1. cubic CaF2, sodium–hydrogen defect pair (Na(Ca)–H(i)), in its lowest form at each charge: DD-r2SCAN (remark: the supercell may bias an open shell's anisotropy; not checked against measurements) lowest (most negative or least positive) strain derivative of the formation energy among defect orientations, (001) biaxial tension, charge state +1, Fermi level at the valence band maximum -140 meV/%, maximum dE_f/dε over defect orientations for biaxial tensile strain in the (001) plane, q = +1, EF at the VBM -7 meV/%, dE_f/dε for uniaxial stress ∥ [110] (ε > 0 in tension, q = +1, EF = E_VBM, min. over orientations) -66 meV/%, maximum strain derivative of the defect formation energy over orientations, uniaxial tension along [110], charge state +1, Fermi level at the VBM 1 meV/%
2. single Cu adatom on Co(1 ML, pseudomorphic)/Rh(111): r2SCAN+rVV10 (remark: this method missed its lab check on metal adatoms; a lower site may have been missed; the added element's arrangement is assumed) adatom binding energy relative to the free atom (negative = bound) -3.444 eV
3. Ru(0001) with no preadsorbed species, band of the Ru-O stretch of O bonded to Mo and Ru (mixed with the Mo-Cl stretch of Cl bonded to Mo; the higher in wavenumber of 2 such; one mode per cell) at the reacting site after the step MoO2Cl2 → MoO2Cl* + Cl*, 1.0 nm² cell: r2SCAN+rVV10 (remark: not checked against measurements; the product may have lower forms) out-of-plane IR intensity per cell 23 km/mol
4. luzonite Ga0.75Al0.25As, magnesium interstitial defect, an ordered alloy: r²SCAN Bader charge of the Mg atom in charge state +2 1.65 e
5. monoclinic ZrO2, chlorine–niobium defect pair (Cl(O)–Nb(Zr)), charge 0, spin 1, on the O site with 3 Zr at a mean 2.09 Å, about C1 symmetry, nucleus: Nb with 6 O at 2.11 to 2.24 Å and 1 Cl at 2.36 Å, part of the defect and with the most spin: r2SCAN on HSE06 geometries local spin population from Voronoi analysis 1.368 electrons
6. O interstitial close to the Si(111)/SiO2 interface, 0.7 Å into the Si from interface 2, bonded to 2 Si at charge 0, bonded to 2 Si at charge -2: HSE06 (remark: one site in one model; one charge is only metastable; its rebonding leaves an atom further out short of a bond; the defect moves or rebonds away from this site; its depth differs with its charge; this method missed its lab check) ε(0/-2) − E_VBM, a-SiO2 5.96 eV, thermodynamic transition level (0/-2), energy below the conduction band minimum of amorphous SiO2 1.51 eV
7. Ga-Zn-O in the amorphous phase (Ga:Zn at. ratio 5:1), H atom (neighbours Zn at 1.67 Å (which has 3 O), Ga at 1.78 Å (4 O); nearest O at 2.37 and 2.56 Å) at an O vacancy holding one H (charge -1; as H on metal; the missing O was bonded to 2 Ga and 1 Zn; nearest metals Ga at 1.4 Å, Ga at 1.8 Å, Zn at 2.8 Å, Ga at 3.2 Å and Ga at 3.3 Å): HSE06 on r2SCAN geometries (remark: such values missed their lab check, which had only other elements; a learned potential made the glass; metals trap two of the electrons; the sign means little, as η is near 1) ²H QCC (C_Q) 0.043 MHz, quadrupolar asymmetry parameter ηQ 0.98
8. AlAs, aluminum vacancy, net spin 2 μB at charge -1 and 1 μB at charge -2: r²SCAN (remark: the spin is unsure) generalized coordinate change ΔQ, charge states -1/-2 2.99 amu^½ Å, ΔR_max between charge states -1 and -2 0.25 angstrom
9. Al(111) with no preadsorbed species, band of the antisymmetric Mo-F stretch of F bonded to Al and Mo (mixed with the motion of the slab's own bonds; 2 modes per cell) at the reacting site after the step MoF6 → MoF5* + F*, 1.1 nm² cell: rev-vdW-DF2 (remark: the product may have lower forms) bond length averaged over the stretching bonds 2.153 angstrom
10. reaction RhF6* → RhF5* + F* on Si-terminated MnP-type RhSi(011) (axes b < a < c) precovered with 7.6 CH3 per nm², 1.58 nm² cell: rev-vdW-DF2 (remark: the layer rearranges into a higher form than its reference, and a lower one may exist; the search may have missed a lower arrangement of the layer) dTS(Rh-F), breaking bond 3.38 angstrom, magnitude of the imaginary frequency at the transition state in the rigid-slab approximation 27 1/cm, net Bader charge of the adsorbate at the transition state -2.46 e, ΔZPE‡ (forward) 0.00 eV
11. reaction H2* → 2 H* on Ni/Si-terminated NiSi(111) precovered with 1.9 (EtCp) per nm², 1.54 nm² cell: r2SCAN+rVV10//rev-vdW-DF2 (remark: the same calculation in rev-vdW-DF2 missed its lab check on clean surfaces' barriers; any barrier to entering the layer is left out) ETS relative to the gas-phase reactant 0.12 eV
12. α-cristobalite SiO2(101) with 4.9 single silanols per nm², reaction O-H* + [Cu(iPr-amd)]2 → O-Cu2(iPr-amd)* + HiPr-amd (first ligand exchange; iPr-amd = N,N'-diisopropylacetamidinato), 1.63 nm² cell: HSE06-D3(BJ)//r2SCAN+rVV10 (remark: not checked against measurements) adsorption energy E_ads of the reactant (negative = exothermic) -1.79 eV, ΔE_rxn (separated reactants → separated products) -0.09 eV, E(separated products) − E(separated reactants) at the best site found -0.19 eV, E(adsorbed products before desorption) − E(separated reactants) -1.30 eV, desorption energy of the gas-phase product 1.20 eV
13. α-Al2O3 [R-3c], nitrogen–copper defect pair (N(O)–Cu(i)), charge +3, spin 3/2, about C1 symmetry, nucleus: Cu with 5 O at 1.91 to 1.98 Å, 1 N at 1.93 Å and 1 Al at 2.28 Å, part of the defect, 1.93 Å from the atom with the most spin: HSE06 (remark: transition-metal guests' couplings missed their lab check; much of the isotropic part may be the PAW potential's error; the orbital term is left out, and may be large) ⁶³Cu HFC principal component of least magnitude -169 MHz, intermediate-magnitude principal value of the ⁶³Cu hyperfine tensor -182 MHz, ⁶³Cu principal hyperfine coupling constant (largest in magnitude) -228 MHz, core spin-polarization contribution to A_iso(⁶³Cu) -90.3 MHz
14. the reaction Al(CH3)3* → Al(CH3)2* + CH3* on Al-terminated NiAl(100): rev-vdW-DF2 (remark: it probably has a faster way to split; an earlier saddle may be higher) dTS(Al-C), breaking bond 3.02 angstrom, magnitude of the imaginary frequency at the transition state in the rigid-slab approximation 37 1/cm, net Bader charge of the adsorbate at the transition state -1.41 e, ΔZPE‡ (forward) -0.01 eV
15. product complex of the gas-phase protolysis Cu(P(CH3)3)Cp + HI → Cu(P(CH3)3)I + CpH, singlet: ωB97X-D3(BJ) H–C distance (bond formed in the reaction) 1.10 angstrom, MBO of the H–C bond that forms in the reaction 0.92
16. clean (101)-oriented anatase-type TiO2 surface, F atom (bonded to H, and to Ti of the surface; donating an H bond to O) of intact adsorbed HF, coverage 0.86 per nm²: HSE06 ΔSCF on r2SCAN+rVV10 geometries (remark: not checked against measurements) F 1s XPS chemical shift referenced to the F atom bonded to H in the free HF molecule -1.74 eV